DFT results

r2SCAN+rVV10 predicts that a surface Ga atom (bonded to 3 N and 2 F; 1.8 Å below the surface's top heavy atom; one of 3 alike) of GaN(0001), with three F for every four top Ga atoms (remark: the slab has an unscreened polarization field) has a length of the shortest gallium–nitrogen bond of 1.92 Å, a distance from Ga to its farthest bonded N neighbor of 1.98 Å and a bonded Ga–F distance of 2.18 Å.